Computed values

hydroxylated α-cristobalite SiO2(101) with 4.9 single silanols per nm², etch step (*O)3SiF + HF(g) → (*O)2SiF2 + *OH (HF breaking the Si-O back bond), lateral cell area of 1.63 nm² | transition-state theory on r2SCAN+rVV10 (remark: this method missed its lab check on barriers) | log10 of the rate per vacant site in s⁻¹ for barrier crossing from the gas phase, 1 Torr and 250 °C -5.5 | log10 of the rate per vacant site in s⁻¹ for barrier crossing from the gas phase, 1 Torr and 600 °C -2.3 | log10 of the first-order rate constant in s⁻¹ for reaction of the adsorbed reactant at 25 °C -12.3 | log10 of the first-order rate constant in s⁻¹ for reaction of the adsorbed reactant at 250 °C -1.8 | log10 of the first-order rate constant in s⁻¹ for reaction of the adsorbed reactant at 600 °C 3.8
otherwise H-terminated GaN(0001) under +1.5% in-plane strain, reaction NH3(g) + CH3* → NH2* + CH4(g) (exchange with a surface group; the molecule's H atom bonds to the surface group's C atom, and the rest of the molecule stays on the surface) at a surface Ga atom, H-covered to 0.75 monolayer, next to an H-covered Ga, 1.08 nm² periodic surface cell | transition-state theory on ωB97M-V//r2SCAN+rVV10 (remark: not checked against measurements) | log₁₀ of the rate of crossing the barrier from the gas, per free site, in s⁻¹, at p = 1 Torr and T = 700 °C 3.3 | log₁₀ of the rate of crossing the barrier from the gas, per free site, in s⁻¹, at p = 1 Torr and T = 900 °C 3.2 | log₁₀ of the rate of crossing the barrier from the gas, per free site, in s⁻¹, at p = 1 Torr and T = 1100 °C 3.1 | log₁₀ of the first-order rate constant for reaction from the adsorbed state, in s⁻¹, at 700 °C 5.0 | log₁₀ of the first-order rate constant for reaction from the adsorbed state, in s⁻¹, at 900 °C 6.4 | log₁₀ of the first-order rate constant for reaction from the adsorbed state, in s⁻¹, at 1100 °C 7.4
Cl-covered Si0.5Ge0.5(100) surface (2×1, 1 Cl on each dimer atom), etch step (*Ge)(*Si)GeCl2 + HCl(g) → (*Si)GeCl3 + *GeH (HCl breaking the Ge-Ge back bond; once the site has reacted with 1 HCl), at the Ge that starts bonded to Cl at 2.17, Cl at 2.18, Si at 2.41 and Ge at 2.45 Å, whose 2.45 Å bond breaks, 1.22 nm² cell | transition-state theory on HSE06-D3(BJ)//r2SCAN+rVV10 (remark: r2SCAN+rVV10 missed its lab check on barriers; includes the strain of a crowded layer; one random arrangement of the alloy) | base-10 logarithm of the reaction rate in s⁻¹ per unoccupied site, starting from the gaseous reactant at 1 Torr and 25 °C -26.5 | base-10 logarithm of the reaction rate in s⁻¹ per unoccupied site, starting from the gaseous reactant at 1 Torr and 250 °C -14.0 | base-10 logarithm of the reaction rate in s⁻¹ per unoccupied site, starting from the gaseous reactant at 1 Torr and 600 °C -7.3 | base-10 logarithm of the first-order rate constant in s⁻¹ for reaction of the adsorbed reactant at 25 °C -20.5 | base-10 logarithm of the first-order rate constant in s⁻¹ for reaction of the adsorbed reactant at 250 °C -7.0
pristine (101) facet of anatase TiO2, etch step Br2(g) → Br (on 1 O) + Br (on 1 Ti) (Br2 breaking its Br-Br bond), periodic slab with a lateral area of 1.16 nm² | transition-state theory on r2SCAN+rVV10 (remark: not checked against measurements; a lower path may exist) | base-10 logarithm of the reaction rate in s⁻¹ per unoccupied site, starting from the gaseous reactant at 1 Torr and 25 °C -8.4 | base-10 logarithm of the reaction rate in s⁻¹ per unoccupied site, starting from the gaseous reactant at 1 Torr and 250 °C -3.8 | base-10 logarithm of the reaction rate in s⁻¹ per unoccupied site, starting from the gaseous reactant at 1 Torr and 600 °C -1.3 | base-10 logarithm of the first-order rate constant in s⁻¹ for reaction of the adsorbed reactant at 25 °C -6.1 | base-10 logarithm of the first-order rate constant in s⁻¹ for reaction of the adsorbed reactant at 250 °C 1.8 | base-10 logarithm of the first-order rate constant in s⁻¹ for reaction of the adsorbed reactant at 600 °C 6.0
fluorinated α-Al2O3(0001), with 15.3 bridging F per nm², etch step *AlF3 + HCl(g) → *AlF3-Cl + H (on 1 O) (HCl splitting its H-Cl bond), lateral cell area of 1.37 nm² | transition-state theory on rev-vdW-DF2//r2SCAN+rVV10 (remark: not checked against measurements; a lower path may exist; a surface atom is also pulled from its site) | log10 of the rate per vacant site in s⁻¹ for barrier crossing from the gas phase, 1 Torr and 25 °C -70.8 | log10 of the rate per vacant site in s⁻¹ for barrier crossing from the gas phase, 1 Torr and 250 °C -39.2 | log10 of the rate per vacant site in s⁻¹ for barrier crossing from the gas phase, 1 Torr and 600 °C -22.3 | log10 of the first-order rate constant in s⁻¹ for reaction of the adsorbed reactant at 25 °C -63.9
adsorbate-free Si(001)-(2×1), reaction C2H2(g) → C2H2* (addition to dangling bonds; one C atom bonds to each site) at neighbouring atoms of two dimers in one row (bare Si and bare Si), 2.36 nm² slab cell | transition-state theory on rev-vdW-DF2//r2SCAN+rVV10 (remark: r2SCAN+rVV10 missed its lab check on barriers; a barrierless path may exist; a higher saddle may lie on the way; a state with two lone dangling bonds may have a lower, spin-polarized form; other bonds change too; the saddle may be that of another motion) | log₁₀ of the rate of crossing the barrier from the gas, per free site, in s⁻¹, at p = 1 Torr and T = 1000 °C 4.6 | log10 of the rate coefficient in s⁻¹ for crossing the barrier from the path's starting point at 400 °C 9.2 | log10 of the rate coefficient in s⁻¹ for crossing the barrier from the path's starting point at 600 °C 10.3 | log10 of the rate coefficient in s⁻¹ for crossing the barrier from the path's starting point at 800 °C 10.9 | log10 of the rate coefficient in s⁻¹ for crossing the barrier from the path's starting point at 1000 °C 11.4
F-terminated 4H-SiC(0001) (one F per surface Si atom), etch step (*C)3SiF + HF(g) → (*C)2SiF2 + *CH (HF breaking the Si-C back bond), periodic slab with a lateral area of 0.98 nm² | transition-state theory on RPBE//r2SCAN+rVV10 (remark: r2SCAN+rVV10 missed its lab check on barriers; on the hexagonally stacked one of this polytype's two terraces) | base-10 logarithm of the reaction rate in s⁻¹ per unoccupied site, starting from the gaseous reactant at 1 Torr and 25 °C -52.0 | base-10 logarithm of the reaction rate in s⁻¹ per unoccupied site, starting from the gaseous reactant at 1 Torr and 250 °C -28.7 | base-10 logarithm of the reaction rate in s⁻¹ per unoccupied site, starting from the gaseous reactant at 1 Torr and 600 °C -16.2
H/Ge(001)-(2×1), reaction BCl3(g) + H* → BCl2* + HCl(g) (exchange with a surface group; the two bonds swap partners) at a surface Ge atom, 2.56 nm² slab cell | transition-state theory on ωB97M-V//r2SCAN+rVV10 (remark: not checked against measurements) | log₁₀ of the rate of crossing the barrier from the gas, per free site, in s⁻¹, at p = 1 Torr and T = 300 °C -9.5 | log₁₀ of the rate of crossing the barrier from the gas, per free site, in s⁻¹, at p = 1 Torr and T = 400 °C -7.7 | log₁₀ of the rate of crossing the barrier from the gas, per free site, in s⁻¹, at p = 1 Torr and T = 500 °C -6.4 | log₁₀ of the first-order rate constant for reaction from the adsorbed state, in s⁻¹, at 300 °C 0.0 | log₁₀ of the first-order rate constant for reaction from the adsorbed state, in s⁻¹, at 400 °C 1.9 | log₁₀ of the first-order rate constant for reaction from the adsorbed state, in s⁻¹, at 500 °C 3.4
β-Si3N4(0001) terminated with 6.0 NH2 and 6.0 NH groups per nm², reaction N-H* + SiMe3Cl → N-SiMe2Cl* + CH4 (first ligand exchange), 1.50 nm² slab cell | transition-state theory on ωB97M-V//r2SCAN+rVV10 with a CCSD(T) cluster correction (remark: r2SCAN+rVV10 missed its lab check on barriers; a higher saddle may lie on the way) | log₁₀ of the rate of crossing the barrier from the gas, per free site, in s⁻¹, at p = 1 Torr and T = 100 °C -26.0 | log₁₀ of the rate of crossing the barrier from the gas, per free site, in s⁻¹, at p = 1 Torr and T = 200 °C -20.6 | log₁₀ of the rate of crossing the barrier from the gas, per free site, in s⁻¹, at p = 1 Torr and T = 300 °C -17.1 | log₁₀ of the rate of crossing the barrier from the gas, per free site, in s⁻¹, at p = 1 Torr and T = 400 °C -14.6 | log₁₀ of the first-order rate constant for reaction from the adsorbed state, in s⁻¹, at 100 °C -20.0 | log₁₀ of the first-order rate constant for reaction from the adsorbed state, in s⁻¹, at 200 °C -13.5
adsorbate-free α-MoO3(010), ligand transfer O* + SOCl2 → O-SOCl* + Cl*, which hands Cl to a top Mo atom (originally bonded to 6 O), lateral cell area of 1.29 nm² | transition-state theory on HSE06-D3(BJ)//r2SCAN+rVV10 (remark: not checked against measurements; a lower path may exist; the slab may be too thin) | log10 of the rate per vacant site in s⁻¹ for barrier crossing from the gas phase, 1 Torr and 150 °C -22.6 | log10 of the rate per vacant site in s⁻¹ for barrier crossing from the gas phase, 1 Torr and 250 °C -18.2 | log10 of the rate per vacant site in s⁻¹ for barrier crossing from the gas phase, 1 Torr and 350 °C -15.2 | log10 of the first-order rate constant in s⁻¹ for reaction of the adsorbed reactant at 150 °C -14.4 | log10 of the first-order rate constant in s⁻¹ for reaction of the adsorbed reactant at 250 °C -9.5 | log10 of the first-order rate constant in s⁻¹ for reaction of the adsorbed reactant at 350 °C -6.1
clean surface of amorphous HfO2, ligand transfer O* + SO2Cl2 → O-SO2Cl* + Cl*, which hands Cl to a top Hf atom (originally bonded to 5 O), lateral cell area of 1.19 nm² | transition-state theory on RPBE//r2SCAN+rVV10 (remark: not checked against measurements; one patch of a glass that a learned potential made; this method's largest rise lies between other states) | log10 of the rate per vacant site in s⁻¹ for barrier crossing from the gas phase, 1 Torr and 150 °C -7.2 | log10 of the rate per vacant site in s⁻¹ for barrier crossing from the gas phase, 1 Torr and 250 °C -5.8 | log10 of the rate per vacant site in s⁻¹ for barrier crossing from the gas phase, 1 Torr and 350 °C -4.8
pristine rutile SnO2(110), etch step CH3Cl(g) → CH3 (on 1 O) + Cl (on 1 Sn) (CH3Cl breaking its C-Cl bond), periodic slab with a lateral area of 1.29 nm² | transition-state theory on RPBE//r2SCAN+rVV10 (remark: not checked against measurements; sensitive to the slab's thickness) | base-10 logarithm of the reaction rate in s⁻¹ per unoccupied site, starting from the gaseous reactant at 1 Torr and 250 °C -10.9 | base-10 logarithm of the reaction rate in s⁻¹ per unoccupied site, starting from the gaseous reactant at 1 Torr and 600 °C -5.8 | base-10 logarithm of the first-order rate constant in s⁻¹ for reaction of the adsorbed reactant at 25 °C -10.9
H-covered Si0.75Ge0.25(001)-2×1, strained to the lattice of Si (−1.0%), reaction SiH4(g) + H* → SiH3* + H2(g) (exchange with a surface group; the molecule's Si atom gives one of its own H atoms to the leaving group, and takes the surface's) at a surface Si atom, 2.36 nm² cell | transition-state theory on ωB97M-V//r2SCAN+rVV10 with a CCSD(T) cluster correction (remark: not checked against measurements; one random arrangement of the alloy) | log₁₀ of the rate of crossing the barrier from the gas, per free site, in s⁻¹, at p = 1 Torr and T = 400 °C -12.5 | log₁₀ of the rate of crossing the barrier from the gas, per free site, in s⁻¹, at p = 1 Torr and T = 600 °C -8.4 | log₁₀ of the rate of crossing the barrier from the gas, per free site, in s⁻¹, at p = 1 Torr and T = 800 °C -5.9 | log₁₀ of the rate of crossing the barrier from the gas, per free site, in s⁻¹, at p = 1 Torr and T = 1000 °C -4.0 | log₁₀ of the first-order rate constant for reaction from the adsorbed state, in s⁻¹, at 400 °C -5.4
NiO(100) at zero adsorbate coverage, etch step *Ni + *OH + HBr(g) → *Ni-Br + H2O(g) (HBr turning OH into H2O; once the site has reacted with 1 HBr), lateral cell area of 1.38 nm² | transition-state theory on HSE06-D3(BJ)//r2SCAN+rVV10 (remark: not checked against measurements; a barrierless path may exist; no Hubbard U) | log10 of the rate per vacant site in s⁻¹ for barrier crossing from the gas phase, 1 Torr and 250 °C 2.1 | log10 of the rate per vacant site in s⁻¹ for barrier crossing from the gas phase, 1 Torr and 600 °C 2.5 | log10 of the first-order rate constant in s⁻¹ for reaction of the adsorbed reactant at 25 °C 0.2 | log10 of the first-order rate constant in s⁻¹ for reaction of the adsorbed reactant at 250 °C 5.7 | log10 of the first-order rate constant in s⁻¹ for reaction of the adsorbed reactant at 600 °C 8.6
uncovered MgO (100) crystal face, etch step CH3F(g) → CH3 (on 1 O) + F (on 1 Mg) (CH3F breaking its C-F bond), periodic slab with a lateral area of 1.41 nm² | transition-state theory on rev-vdW-DF2//r2SCAN+rVV10 (remark: not checked against measurements) | base-10 logarithm of the reaction rate in s⁻¹ per unoccupied site, starting from the gaseous reactant at 1 Torr and 25 °C -27.2 | base-10 logarithm of the reaction rate in s⁻¹ per unoccupied site, starting from the gaseous reactant at 1 Torr and 250 °C -14.4 | base-10 logarithm of the reaction rate in s⁻¹ per unoccupied site, starting from the gaseous reactant at 1 Torr and 600 °C -7.4 | base-10 logarithm of the first-order rate constant in s⁻¹ for reaction of the adsorbed reactant at 25 °C -22.1 | base-10 logarithm of the first-order rate constant in s⁻¹ for reaction of the adsorbed reactant at 250 °C -7.5 | base-10 logarithm of the first-order rate constant in s⁻¹ for reaction of the adsorbed reactant at 600 °C 0.3
alpha-AlF3 (01-12) slab with one surplus AlF3 formula unit on the surface, ligand transfer F* + SiCl4 → Cl* + SiFCl3, which hands Cl to the added Al atom (originally bonded to 5 F; already with 2 Cl in place of as many F), lateral cell area of 1.92 nm² | transition-state theory on r2SCAN+rVV10 (remark: this method missed its lab check on barriers; a higher saddle may lie on the way; the barrier may be largely the molecule's release from another site; the products lie above the transition state) | log10 of the rate per vacant site in s⁻¹ for barrier crossing from the gas phase, 1 Torr and 150 °C -0.7 | log10 of the rate per vacant site in s⁻¹ for barrier crossing from the gas phase, 1 Torr and 250 °C -0.3 | log10 of the rate per vacant site in s⁻¹ for barrier crossing from the gas phase, 1 Torr and 350 °C 0.0 | log10 of the first-order rate constant in s⁻¹ for reaction of the adsorbed reactant at 150 °C 3.5 | log10 of the first-order rate constant in s⁻¹ for reaction of the adsorbed reactant at 250 °C 5.2 | log10 of the first-order rate constant in s⁻¹ for reaction of the adsorbed reactant at 350 °C 6.4